Calculated properties

r²SCAN gives diffusion of the Ni self-interstitial along the coincidence interface of Si-terminated NiSi2(111) with O-terminated α-quartz SiO2(0001) (7:4 lattice match, 19.1° rotation, strains of 2.4% and 2.4% in SiO2) (remark: this method missed its lab check; an idealized interface) a migration barrier along [-101] of 1.83 eV and a migration barrier along [1-21] of 1.83 eV.

HSE06 predicts that interstitial O in amorphous InGaZnO4 of low density (5.24 g/cm³) (at a site where it rests at charge 0 as a peroxide ion, with O bonded to Ga at 1.93 Å, Zn at 2.25 Å, In at 2.48 Å, and O bonded to Zn at 2.11 Å, In at 2.15 Å, Zn at 2.38 Å) (remark: a learned potential made the glass; not checked against measurements, and a related check on crystals missed; a single hole may be bound too weakly; one site in one model; includes a lasting rearrangement of the glass; a lower form of another sort isn't counted) has a transition level ε(2-/-) measured down from the CBM of 1.74 eV and a transition level ε(2-/-) measured from the VBM of 0.92 eV.

PBEsol on HSE06 geometries gives an iron-for-indium substitution in zinc-blende InP (charge -1, spin 2, about D2d symmetry, nucleus: P with 4 In at 2.56 to 2.57 Å, 6.42 Å from the atom with the most spin, mean of 4 alike) (remark: a mean over unlike nuclei or directions; another electronic state than HSE06's) a local spin population from Voronoi analysis of 0.010 electrons.

r²SCAN predicts that an O atom (bonded to 1 In and 3 Zn; 2.94 Å from the defect) at interstitial H (charge -1; as H on metal; nearest metals In at 1.8 Å, Zn at 1.9 Å, Zn at 2.5 Å, Zn at 3.0 Å and Zn at 3.0 Å) in amorphous In-Ga-Zn-O (In:Ga:Zn = 1:3:6) (remark: not checked against measurements; a learned potential made the glass; usually not the lowest form at this charge; without the cell's charged background, about 0.2 eV higher per unit of positive charge; with the core hole its sign may differ) has an O 1s binding energy shift without final-state effects, relative to the O average in the defect-free film of -0.26 eV and an initial-state O 1s core-level binding energy shift relative to the same atom in the defect-free structure of -0.37 eV.

r²SCAN predicts that interstitial H near the interface of HfSiO4 on Si(001) (6.8 Å into the amorphous HfSiO4 from interface 1, the upper (001) face of Si against HfSiO4, bonded to 1 O at charge +1, bonded to 1 Hf at charge -1) (remark: one site in one model; shallow levels aren't counted) has an energetically favored charge state with E_F at the VBM of silicon of 1 e and a stable charge state at the Si CBM of -1 e.

LAK on r2SCAN geometries predicts that an In atom (bonded to 6 O; 3.68 Å from the defect) at interstitial H (charge -1; as H on metal; nearest metals Ga at 1.5 Å, Ga at 2.6 Å, Ga at 2.8 Å, Ga at 3.4 Å and Zn at 3.4 Å) in amorphous In-Ga-Zn-O (In:Ga:Zn = 1:2:1) (remark: such values missed their lab check, which had only other elements; a learned potential made the glass; usually not the lowest form at this charge; includes a lasting rearrangement of the glass) has a ¹¹⁵In C_Q of 191 MHz.

LAK on r2SCAN geometries predicts that an O atom (bonded to 1 Ga and 3 Zn at 1.84 to 2.20 Å) in amorphous Ga-Zn oxide (Ga:Zn = 1:1) (defect-free, quenched sample 8) (remark: such values missed their lab check; a learned potential made the glass; the sign means little, as η is near 1) has a nuclear quadrupole coupling constant C_Q of ¹⁷O of -3.11 MHz.

r2SCAN+rVV10 gives a top La atom (originally bonded to 8 Cl) carrying 2 dmae (the surface has 2 Cl fewer; dmae = 2-dimethylaminoethoxide) on LaCl3 (10-10) surface (in-plane supercell area: 1.96 nm2) an atomic charge of La from Bader analysis of 2.17 e, a Q_Bader(ligands, total) of -1.30 e, a Δz(La), outward positive of -0.13 Å, a shortest lanthanum–surface bond length of 2.87 Å and a number of remaining La–surface bonds of 6.

RPBE//rev-vdW-DF2 predicts that the reaction MoO2(acac)2* → MoO2(acac)* + acac* on Mo(110) precovered with 24.0 B per nm² (1.75 nm² cell, acac: acetylacetonate) (remark: the search may have missed a lower arrangement of the layer; the saddle is mainly another motion than the bond's breaking) has a saddle-point energy with respect to the gaseous reactant of 0.21 eV.

HSE06-D3(BJ) on r2SCAN+rVV10 geometries gives a SnSSe (S-Sn-Se from the bottom) on SnS2 bilayer in AbC CbA stacking (bottom-up stacking notation, uppercase anions, strained into a commensurate 1×1 cell) (remark: not checked against measurements; sensitive to the layer spacing, which this method didn't relax) a total energy minus that of the AbC AcB-stacked structure of 115.15 meV per unit cell.

r²SCAN gives Ca on Al's site next to a vacancy of O in alpha-Al2O3 [R-3c] (charge -1) (remark: such values missed their lab check) an initial-state O 1s core-level binding-energy shift relative to the perfect crystal (single atom 3.1 Å from the defect center, lower value of the 2 inequivalent sites at that distance) of -1.05 eV, an O 1s BE shift vs. defect-free bulk in the initial-state approximation (single atom 3.1 Å from the defect centre, higher-valued of 2 environments at this distance) of -0.24 eV, an initial-state O 1s core-level binding-energy shift relative to the perfect crystal (single atom 3.3 Å from the defect center, lower value of the 2 inequivalent sites at that distance) of -0.39 eV, an O 1s BE shift vs. defect-free bulk in the initial-state approximation (single atom 3.3 Å from the defect centre, higher-valued of 2 environments at this distance) of -0.31 eV and an O 1s binding energy shift relative to defect-free bulk in the initial-state approximation (single atom 4.9 Å from the defect centre) of -0.63 eV.

RPBE on r2SCAN geometries gives interstitial Re in Ti2N [P42/mnm] (remark: not checked against measurements; a lower, disordered structure isn't counted) a Re defect formation energy (reference: elemental bulk Re) of 5.87 eV.

r2SCAN-D4/SMD//B3LYP-D4 predicts that Ga–P bond cleavage in Ga(OH)2(H2O)-PH2 (a cluster model of GaP) by H3PO4 in aqueous solution (with 3 extra explicit water molecules and 1 M etchant, route where the new group first attaches to the metal) (remark: this method missed its lab check; the metal has fewer neighbors than in many solids, so may react far more easily than its film; the metal may hold too few waters; ωB97M-V's barriers on metals are below measured ones) has a base-10 logarithm of the per-bond Eyring rate in s⁻¹ at 25 °C and an etchant concentration of 1 mol L⁻¹ of 3.5.

r2SCAN+rVV10 predicts that the etch step HF(g) → F (on 1 Ti) + H (on 1 O), with the surface's Ti-F formed (HF splitting its H-F bond, starting over Ti and O) on fluorinated TiO2(anatase)(001), 4.7 nm⁻² terminal F (in-plane supercell area: 1.28 nm2) (remark: not checked against measurements) has an E(TS) − E(adsorbed state) of 0.02 eV, a transition state energy with respect to the separated reactants of -0.33 eV, a reverse activation energy of 0.58 eV and an overall activation energy, taken as the largest climb from any state to a later one of 0.02 eV.

CCSD(T)//ωB97X-D3(BJ) predicts that the gas-phase ligand-exchange reaction SiH2ClCH3 + BH3 → SiH3Cl + BH2CH3 (remark: not checked against measurements) has a heat of reaction ΔH at 298 K of -1.9 kJ mol⁻¹.

transition-state theory on rev-vdW-DF2//r2SCAN+rVV10 predicts that the reaction O-Mn(iPr-amd)* + H2S → O-Mn(SH)* + HiPr-amd (co-reactant's ligand exchange; following O-H* + Mn(iPr-amd)2 → O-Mn(iPr-amd)* + HiPr-amd; the grafted Mn is bonded to one O and one OH of the surface; iPr-amd = N,N'-diisopropylacetamidinato) on α-cristobalite SiO2(101) with single silanols (one OH per surface Si) at 4.9 per nm² (1.63 nm² simulation cell) (remark: r2SCAN+rVV10 missed its lab check on barriers; a barrierless path may exist; a lower path may exist; the products lie above the transition state) has a log10(rate/s⁻¹) per free site from the gas at 1 Torr, 100 °C of 4.5, a log10(rate/s⁻¹) per free site from the gas at 1 Torr, 200 °C of 3.9, a log10(rate/s⁻¹) per free site from the gas at 1 Torr, 300 °C of 3.6, a log10(rate/s⁻¹) per free site from the gas at 1 Torr, 400 °C of 3.4, a base-10 logarithm of the rate constant (s⁻¹) at 100 °C, with the adsorbed state as the initial state of 9.8 and a base-10 logarithm of the rate constant (s⁻¹) at 200 °C, with the adsorbed state as the initial state of 10.3.

r2SCAN-D4//ωB97X-D3(BJ) gives the gas-phase abstraction Ir(Me-amd)(CO)2 + Cl → Ir(CH3NC(CH3)NCH2)(CO)2 + HCl (Me-amd: N,N'-dimethylacetamidinate) (remark: the same calculation in ωB97M-V missed its lab check on activation energies; the saddle lies below the separated products) an enthalpy of the doublet transition state relative to the separated reactants at 298 K of -93.1 kJ mol⁻¹.

LAK on r2SCAN geometries predicts that wz-CdS (P6_3mc) with Br substituting on 6.25% of the S sites, 1.2×10²¹ cm⁻³ (periodic dopant array, charge state q = 0, cell fixed to the undoped r2SCAN+rVV10 lattice, no SOC) (remark: not checked against measurements) has a VBM shift upon doping, with host-core alignment of -0.041 eV, a Bloch spectral weight of the VB edge of 87 %, a Br character at the top of the valence band of 0.4 %, a change in CBM energy due to doping, with the host atom cores as reference of -0.100 eV, a CBM spectral weight of 99 % and a CBM weight on Br of 1.9 %.

HSE06 gives substitutional In on an Hf site near the amorphous HfO2/amorphous In3GaZn2O8 interface (0.0 Å deep in the a-In3GaZn2O8 layer measured from interface 1, bonded to 6 O) (remark: one site in one model) a total spin magnetization in charge state -1 of 0.00 μB, a nearest-neighbor distance of the In atom, to O, charge state -1 of 2.077 Å and an IAO atomic charge of In for the defect in charge state -1 of 1.16 e.

HSE06 gives an erbium-for-beryllium substitution in wurtzite BeO [No. 186] (remark: the carriers may be the host's own; this method missed its lab check on levels) a zero-phonon line (ZPL) for hole capture at q = 0 of 7.80 eV, a reorganization energy for hole capture by the q = 0 defect of 1.12 eV, an average vibrational quantum for hole capture by a center of charge 0 of 104 meV, a Huang–Rhys factor S (lower bound, hole capture, q = 0) of 10.7, a classical hole capture barrier (q = 0) of 10.01 eV and a PL peak position for radiative hole capture by the 0 charge state of 6.68 eV.

r²SCAN gives magnesium interstitial migration in α-quartz GeO2 [No. 152] (path: the lowest for long-range travel along one line, charge +2) (remark: not checked against measurements) a migration energy ΔE_m of 0.11 eV.

r²SCAN gives an In atom (neighbours O at 2.08, 2.12, 2.13, 2.33 and 2.38 Å; H at 1.93 Å; nearest metal In at 3.12 Å; 1.93 Å from the defect) at an O vacancy holding one H (charge +1; as H on metal; the missing O was bonded to 3 In and 1 Ga; nearest metals In at 2.1 Å, In at 2.3 Å, In at 2.3 Å, Ga at 2.4 Å and Ga at 3.7 Å) in amorphous In-Ga-Zn oxide (In:Ga:Zn = 3:2:1) (remark: such values missed their lab check, which had only other elements; a learned potential made the glass) a ¹¹⁵In C_Q of 337 MHz and an asymmetry parameter η of the electric field gradient tensor of 0.37.

ωB97M-V//ωB97X-D3(BJ) gives the gas-phase dissociative ionization e⁻ + SnF(hmds) → SnF⁺ + hmds + 2 e⁻ (hmds: bis(trimethylsilyl)amido) (remark: not checked against measurements) a thermochemical onset at 0 K of 10.80 eV.

HSE06-D3(BJ)//r2SCAN+rVV10 gives the etch step (*Si)2(*SiH)Si(NH2) + HF(g) + H2O(g) → (*Si)2SiF(NH2) + *SiH2 + H2O(g) (HF breaking the Si-Si dimer bond, with H2O as the proton's relay) on Si(100)-(2×1) fully covered by NH2–Si–Si–H dimers, all oriented the same way within the row (lateral cell size: 1.18 nm²) (remark: r2SCAN+rVV10 missed its lab check on barriers) an E_act (adsorbed reactants → TS) of 2.19 eV.

harmonic transition-state theory on rev-vdW-DF2 predicts that the reaction AlCl3* → AlCl2* + Cl* on Al-terminated Al3Ta(110) precovered with 17.2 Al per nm² (1.4 nm² cell) (remark: this method missed its lab check on clean surfaces' barriers; the saddle has no imaginary mode on a rigid slab; may be too fast, as any rise to the separated fragments isn't counted) has a log₁₀ of the forward rate constant k_f (s⁻¹) at 200 °C of 10.5, a log₁₀ of the forward rate constant k_f (s⁻¹) at 300 °C of 10.9, a log₁₀ of the forward rate constant k_f (s⁻¹) at 400 °C of 11.2 and a log10 of the reactive sticking probability at 300 °C of 0.0.

r2SCAN+rVV10 predicts that an antipolar Pbca HfO2 (201) slab in vacuum (8 cation layers) (H2O adsorbed on both surfaces at 6 per 74 Å² each, indexed to lattice parameters 10.0, 5.2 and 5.0 Å) (remark: not checked against measurements; some molecules are loosely bound and turn easily; sensitive to the arrangement of H; the k-mesh can miss a band edge) has an ionisation energy (mean of both faces) of 6.65 eV, an electron affinity χ (two-surface average) of 1.83 eV and a calculated VBM–CBM gap (counting any surface states) of 4.8 eV.

rev-vdW-DF2//r2SCAN+rVV10 gives the etch step (*Si)GeCl3 → *SiCl + GeCl2(g) (GeCl2 leaving; once the site has reacted with 2 HCl) on dimerized Si0.5Ge0.5(100)-(2×1) with all dimer atoms singly capped by chlorine (at the Ge initially coordinated to three Cl (2.15, 2.15, 2.15 Å) and one Si (2.43 Å), cleavage of its 2.15 and 2.43 Å bonds, 1.22 nm² surface cell) (remark: r2SCAN+rVV10 missed its lab check on desorption; includes the strain of a crowded layer; may include the relief of strain in an etched pit; one random arrangement of the alloy) a ΔE for the reaction giving separated products of 0.02 eV and a desorption energy E_des of the volatile product of 0.35 eV.

r²SCAN predicts that an In atom (bonded to 6 O; 2.63 Å from the defect) at interstitial H (charge -1; as a hydroxyl; nearest metals Ga at 2.3 Å, Zn at 2.5 Å, In at 2.6 Å, In at 2.8 Å and Zn at 2.8 Å) in amorphous In-Ga-Zn-O (In:Ga:Zn = 3:1:2) (remark: not checked against measurements; a learned potential made the glass; it may ionize in a larger cell; metals trap two of the electrons, and in HSE06 such forms are almost never as stable as charge +1; without the cell's charged background, about 0.2 eV higher per unit of positive charge; with the core hole its sign may differ) has an In 1s binding energy shift without final-state effects, relative to the In average in the defect-free film of -0.10 eV and an initial-state In 1s core-level binding energy shift relative to the same atom in the defect-free structure of 0.04 eV.

ωB97M-V/SMD//B3LYP-D4 gives the aqueous cleavage of the Si-Ge bond of SiH2(GeH3)-GeH3 (a cluster model of SiGe) by HF2⁻ (6 further explicit waters, etchant at 1 mol/L, associative path) (remark: this method missed its lab check) a G_rel of the reactant complex (RC) at 25 °C, with the infinitely separated reactants set to zero of 28.4 kJ mol⁻¹, a relative Gibbs energy of TS1 (Si-F formation, 25 °C, separated reactants taken as zero) of 64.7 kJ mol⁻¹, a free energy of intermediate 1 (adduct) at 25 °C with respect to the separated reactants of 61.9 kJ mol⁻¹, a relative Gibbs energy ΔG of INT2 (bond cleaved, incoming group bound to the central atom, 25 °C, separated reactants as zero) of 79.8 kJ mol⁻¹, a G(Int3) − G(separated reactants) at 25 °C (Int3: bond cleaved, new group on the centre) of 80.2 kJ mol⁻¹ and a free energy of the product complex with respect to the isolated reactants at 25 °C of -46.1 kJ mol⁻¹.

ωB97X-D3(BJ) gives the product complex of the gas-phase ligand exchange Ta(CH3)2F3 + Al(CH3)3 → Ta(CH3)3F2 + Al(CH3)2F (singlet) a r_Al–F (bond formed during the reaction) of 1.77 Å and an aluminum-fluorine bond order from Mayer analysis for the bond that the reaction forms of 0.68.

GGA-PBEsol gives the P21/c monoclinic phase of ZrO2 with Ga dopants on 9.38% of cation sites and V co-dopants on 9.38% (unstressed, disorder represented by a single Zr26Ga3V3O64 quasirandom cell) a direction-averaged clamped-strain static permittivity of 23.2, a smallest principal static relative permittivity, strain-clamped of 18.1, a middle eigenvalue of the static dielectric tensor at fixed strain of 24.5 and a highest principal static k value at fixed strain of 27.0.

ωB97M-V//ωB97X-D3(BJ) gives the gas-phase reaction Al(C2H5)3 + HBr → Al(C2H5)2Br + C2H6 a heat of reaction ΔH at 298 K of -183.1 kJ mol⁻¹, a ΔG_rxn (100 °C, 1 bar) of -184.0 kJ mol⁻¹, a ΔG_rxn (200 °C, 1 bar) of -184.4 kJ mol⁻¹, a ΔG_rxn (300 °C, 1 bar) of -184.7 kJ mol⁻¹ and a ΔG_rxn (400 °C, 1 bar) of -184.8 kJ mol⁻¹.